Calculated properties

According to rev-vdW-DF2, the reaction Ir(MeCp)(chd)* → Ir(chd)* + (MeCp)* on Ir(211) (chd: 1,3-cyclohexadiene) has a length of the breaking Ir-C bond in the transition state of 2.46 Å, an absolute value of the transition-state imaginary frequency, frozen slab of 96 cm^-1, a total net Bader charge of the adsorbed species in the TS geometry of -0.14 e and a zero-point energy correction to the forward activation energy of -0.02 eV.